DFT results

crystal; symmetry; system; theory; remark; E_form [eV]
MgCdZnO3; P-4m2; V_O^× (next to 2 Cd and 2 Zn), 48-atom supercell, elemental reference states; PBEsol; -; 2.8
IrPd2Te6; P-31m; V_Pd^×, 27-atom supercell, elemental reference states; HSE06; doubtful: it includes the strain energy of another functional's geometry; 1.7
SrRhGe2Si; I4mm; V_Sr^×, 45-atom supercell, elemental reference states; PET-OMAD-S (machine-learned potential); -; 3.7
Sc5InN6; Pmmm; V_Sc^× (site 2 of 3), 48-atom supercell, elemental reference states; PBEsol; doubtful; 9.6
ZnIn2VO6; P1; neutral antisite vanadium on the In sublattice (site 1 of 2), 30-atom supercell, elemental reference states; PBEsol; -; -1.6
LaRh2ZnSi; P4/nmm; H_i^×, 30-atom supercell, elemental reference states; AM05; doubtful: it includes the strain energy of another functional's geometry; 0.0
LaIrRhSnP; P4/nmm; V_La^×, 30-atom supercell, elemental reference states; r2SCAN; -; 4.7
In2GaBP4; Pm; V_P^× (site 4 of 4), 32-atom supercell, elemental reference states; MS1; doubtful: it includes the strain energy of another functional's geometry; 1.6
Sr2TiPbO6; P2_1/c; V_Pb^×, 40-atom supercell, elemental reference states; MACE-MPA-0 (machine-learned potential); -; 6.3
Ti3In; Fm-3m; V_Ti^× (next to 8 Ti), supercell size: 32 atoms, chemical potential limit: Ti-rich; BEEF-vdW; doubtful: it includes the strain energy of another functional's geometry; 1.1
HfNi11P; C2/m; V_Ni^× (next to 8 Ni and 2 P), 26-atom supercell, elemental reference states; PBEsol; -; 0.9
SrScAs; P4/nmm; V_As^×, 48-atom supercell, elemental reference states; TM; doubtful: it includes the strain energy of another functional's geometry; 3.9
Ta2V2CN3; P3m1; neutral C interstitial, 32-atom cell, from the pure elements; vdW-DF2; doubtful: it includes the strain energy of another functional's geometry; 2.0
AlNbO4; C2/c; H_i^×, 24-atom supercell, elemental reference states; r2SCAN; -; 1.0
La2Ag3Zn4In; P-4m2; La_Ag^× (4-fold site), 30-atom supercell, elemental reference states; r2SCAN+SOC; -; 0.8
CrIr2Rh; Amm2; V_Cr^× (site 1 of 2), 32-atom supercell, elemental reference states; MACE-MPA-0 (machine-learned potential); -; 2.7